{"compound": "MoReS2Se2", "system": "ultrathin sheet, biaxial in-plane strain ε = +0.5%", "method": "DFT (PBEsol)", "theoretical band gap [eV]": 0.0}
{"compound": "YScAlN3", "space_group": "Pm", "method": "DFT (PBEsol)", "remark": "doubtful: it includes the strain energy of another functional's geometry", "formation energy [eV/atom]": -1.6}
{"compound": "LiCuO2", "space_group": "C2/m", "system": "at 5 GPa", "method": "DFT (PBEsol)", "lattice constant a [Å]": 5.545, "lattice constant b [Å]": 2.692, "lattice constant c [Å]": 5.450, "density [g/cm³]": 4.850, "mean distance to the nearest neighbour [Å]": 1.881, "shortest distance from Li to its first shell of neighbours [Å]": 2.043}
{"compound": "Ca2FeMoSb4", "space_group": "#115", "system": "external pressure of 6 GPa", "method": "DFT (PBE)", "lattice constant a [Å]": 4.160, "lattice constant c [Å]": 10.36, "density [g/cm³]": 6.662, "mean distance to the nearest neighbour [Å]": 2.857}
{"compound": "Al4NPAs2", "space_group": "#160", "method": "DFT (r2SCAN)", "volume [Å³/atom]": 19}
{"compound": "Ta2NbC3", "space_group": "I4/mmm", "system": "+4.5% shear strain between [100] and [001]", "method": "PET-OMAD-S (machine-learned potential)", "energy relative to the unstrained cell [meV/atom]": 7.582, "shear stress [GPa]": 4.973}
{"compound": "Ga2TeSe", "space_group": "#160", "method": "PBE+D3(BJ)", "lowest optical phonon at the zone centre (negative if imaginary) [cm⁻¹]": 49.25}
{"compound": "B2CS", "space_group": "#160", "method": "DFT (PBEsol)", "hole mass (harmonic mean over directions) [m_e]": 0.408}